When the Fe_Ga defect in indium gallium zinc oxide (space group No. 10) (Ga and Zn ordered in rows, charge +1, spin 2, about Cs symmetry, nucleus: In with 6 O at 2.13 to 2.33 Å, 3.66 Å from the atom with the most spin, mean of 2 alike) is calculated with r2SCAN on HSE06 geometries (remark: the sign means little, as η is near 1), the ¹¹⁵In nuclear quadrupole coupling constant is 180 MHz. We ran a collision-limit estimate on r2SCAN-D4//PBE0-D3(BJ) with Lindemann falloff on the gas-phase reaction CH3C(CH2)OH → CH2C(CH2)OH + H (remark: not checked against measurements) and found that its log10 of the upper limit to the rate constant in s⁻¹ at 300 °C in 100 Pa of N2 is -15.4. When an O vacancy holding one H in amorphous In-Ga oxide (In:Ga = 1:2) (charge +1, with H bonded to Ga at 1.70 Å, Ga at 1.79 Å, and 2.54 Å from the nearest O) is calculated with r²SCAN (remark: a learned potential made the glass; this method's wavenumbers just missed their lab check), the ω_max of H (harmonic) is 1514 cm^-1 and the Bader atomic charge of H is -0.50 e. When an Al atom (bonded to 4 O at 1.79 to 1.82 Å; 2.7 Å into the amorphous Al2O3 from the electrode's outer plane) in a stack of amorphous Al2O3 capacitor with TiN(001) electrodes is calculated with r2SCAN ΔSCF (remark: atoms' shifts narrowly missed their lab check; one small model of the interface; the stack has a lower, rebuilt form; the shift's zero is unsure by a few tenths of an eV; the frozen core made Al's shifts 12% off in test molecules), the EB − ⟨EB⟩ for Al 2p (average taken in amorphous Al2O3, 3–5.5 Å from the metal) is -0.04 eV. We ran r2SCAN+rVV10//rev-vdW-DF2 on AlH2 adsorbed on Al/Rh-terminated RhAl(110) (remark: the same calculation in rev-vdW-DF2 missed its lab check) and found that its E_f relative to Al(s) and H2(g) is -1.67 eV. We ran B2GP-PLYP-D3(BJ)//ωB97X-D3(BJ) on the gas-phase dissociative ionization e⁻ + InMe(dmp) → In(dmp)⁺ + CH3 + 2 e⁻ (dmp: 3-dimethylaminopropyl) (remark: not checked against measurements) and found that its thermochemical threshold at 0 K is 7.42 eV. We ran DLPNO-CCSD(T)/CBS//B3LYP-D4 plus ωB97M-V/SMD solvation on the aqueous reaction HF + Ge(OH)3(OGeF(OH)2) → GeF2(OH)2 + Ge(OH)4 (undissociated molecules at 1 mol/L in pure water, no explicit solvent) (remark: checked against only a few measurements; the continuum hydrates HF too weakly) and found that its G(products) − G(reactants) at 25 °C is -17.6 kJ mol⁻¹. We ran r2SCAN on r2SCAN+rVV10 geometries on a surface Ru atom (bonded to 9 Ru, and to C of the adsorbate; 1.2 Å below the adsorbate-free surface's top heavy atom) beside intact adsorbed (2,4-dimethylpentadienyl)(ethylcyclopentadienyl)ruthenium on (2×2)-O/Ru(0001) (0.25 ML, hcp hollow) (coverage 0.99 per nm²) and found that its atoms-in-molecules (AIM) charge on Ru in the ground state is 0.08 e and its final-state partial charge on Ru from Bader analysis, including the charge of the core hole is -0.22 e. We ran harmonic transition-state theory on RPBE//rev-vdW-DF2 on the reaction Zn(C2H5)F* → Zn(C2H5)* + F* on W(110) (remark: an adsorbate has partly split; no saddle, as the path falls straight to the products) and found that its lg(k_fwd/s⁻¹) at 200 °C is 11.9, its lg(k_fwd/s⁻¹) at 300 °C is 12.0 and its lg(k_fwd/s⁻¹) at 400 °C is 12.0. We ran r2SCAN+rVV10 on Au single atom on defective free-standing 1H-WS2 monolayer with one missing W atom (where it lands) (remark: this method missed its lab check) and found that its absolute out-of-plane displacement from the sheet mid-plane is 0.57 Å. When a B atom (in B2H5; bonded to 3 H and B, and to O of the surface) of the adsorbed product of the step O-H* + B2H6 → O-B2H5* + H2 on hydroxylated α-Al2O3(0001) (15.3 bridging OH/nm²) (coverage 0.73 per nm²) is calculated with HSE06 ΔSCF on r2SCAN+rVV10 geometries (remark: its lab check passed, but had no case like this; the product may have lower forms), the B 1s core ionization energy (relative to the vacuum level of the surface with no adsorbate, calibrated using one experimental peak) is 195.78 eV. When a slab model of the monoclinic HfO2 (001) surface (P21/c, free-standing, 6 cation layers) (with 2 HCl taken up on each face per 26 Å² cell) is calculated with r2SCAN+rVV10 (remark: not checked against measurements; sensitive to the arrangement of H), the magnitude of the vacuum potential step across the slab is 0.00 eV and the ionisation energy minus that of the adsorbate-free film (taken from the bulk valence band edge, mean of both sides) is 1.17 eV.